First-principles data

According to PBEsol+DMFT, Ca1 Co2 P2 (I4/mmm) has a maximum PM-phase persistent d-shell moment of 0.312 Bohr magnetons, a largest equal-time local magnetic moment of any d shell of 1.375 Bohr magnetons and a quasiparticle mass renormalisation of 1.543. According to PBEsol+DMFT, B1 C1 Si2 Ti6 (C2/m) (+1% (001) biaxial strain) has a maximum PM-phase persistent d-shell moment of 0.143 Bohr magnetons, a largest equal-time local magnetic moment of any d shell of 1.602 Bohr magnetons and a quasiparticle mass renormalisation of 1.149. At the PBEsol+DMFT level, La1 Mn1 N1 Si1 (P4/nmm) (uniaxial [001] strain of -3.6%) shows a maximum PM-phase persistent d-shell moment of 1.442 Bohr magnetons, a largest equal-time local magnetic moment of any d shell of 2.338 Bohr magnetons and a quasiparticle mass renormalisation of 3.677. At the PBEsol+DMFT level, Hf6RhPb2 (P-62m) (+1% uniaxial strain along [0001]) shows a maximum PM-phase persistent d-shell moment of 0.030 Bohr magnetons, a largest equal-time local magnetic moment of any d shell of 1.256 Bohr magnetons and a quasiparticle mass renormalisation of 1.006. At the PBEsol+DMFT level, La2 Pd9 Sr1 (R-3m) shows a maximum PM-phase persistent d-shell moment of 0.017 Bohr magnetons, a largest equal-time local magnetic moment of any d shell of 0.695 Bohr magnetons and a quasiparticle mass renormalisation of 1.018. According to PBEsol+DMFT, Fe2 Se4 Sr1 (I4/m) ((001) biaxial strain, ε∥ = +2.4%, ε⊥ = 0) has a maximum PM-phase persistent d-shell moment of 1.189 Bohr magnetons, a largest equal-time local magnetic moment of any d shell of 2.126 Bohr magnetons and a quasiparticle mass renormalisation of 2.491. At the PBEsol+DMFT level, Cu2 Mg1 O3 (Cmmm) shows a maximum PM-phase persistent d-shell moment of 0.748 Bohr magnetons and a largest equal-time local magnetic moment of any d shell of 0.905 Bohr magnetons. According to PBEsol+DMFT, RhAl (P213) has a maximum PM-phase persistent d-shell moment of 0.021 Bohr magnetons, a largest equal-time local magnetic moment of any d shell of 1.125 Bohr magnetons and a quasiparticle mass renormalisation of 1.078. According to PBEsol+DMFT, Ir1 Mo1 Ta1 Ti1 (F-43m) has a maximum PM-phase persistent d-shell moment of 0.064 Bohr magnetons, a largest equal-time local magnetic moment of any d shell of 1.667 Bohr magnetons and a quasiparticle mass renormalisation of 1.058. At the PBEsol+DMFT level, Co1 Cu2 Pt2 (P-3m1) (uniaxial [0001] strain of +1.2%) shows a maximum PM-phase persistent d-shell moment of 1.747 Bohr magnetons and a largest equal-time local magnetic moment of any d shell of 1.929 Bohr magnetons. According to PBEsol+DMFT, Mg3 S8 V2 (R-3m) has a maximum PM-phase persistent d-shell moment of 0.065 Bohr magnetons and a largest equal-time local magnetic moment of any d shell of 1.725 Bohr magnetons. According to PBEsol+DMFT, Mo1 N6 W5 (P3m1) (-2% (0001) biaxial strain) has a maximum PM-phase persistent d-shell moment of 0.142 Bohr magnetons, a largest equal-time local magnetic moment of any d shell of 1.744 Bohr magnetons and a quasiparticle mass renormalisation of 1.022. According to PBEsol+DMFT, CuBa2Fe2N3 (C2/c) has a maximum PM-phase persistent d-shell moment of 3.183 Bohr magnetons and a largest equal-time local magnetic moment of any d shell of 3.339 Bohr magnetons. According to PBEsol+DMFT, Fe1 Nb2 O9 Pb3 (P-3m1) (lattice parameters set to Ba3FeNb2O9 values) has a maximum PM-phase persistent d-shell moment of 3.823 Bohr magnetons and a largest equal-time local magnetic moment of any d shell of 3.854 Bohr magnetons. According to PBEsol+DMFT, Co5RhPt2 (P3m1) has a maximum PM-phase persistent d-shell moment of 1.287 Bohr magnetons, a largest equal-time local magnetic moment of any d shell of 1.799 Bohr magnetons and a quasiparticle mass renormalisation of 2.695. According to PBEsol+DMFT, Fe2 O1 Y1 (Imma) (uniaxial [010] strain of -1%) (remark: doubtful: the result may have an error that comes from the set-up or the analysis) has a maximum PM-phase persistent d-shell moment of 0.916 Bohr magnetons, a largest equal-time local magnetic moment of any d shell of 1.945 Bohr magnetons and a quasiparticle mass renormalisation of 2.493.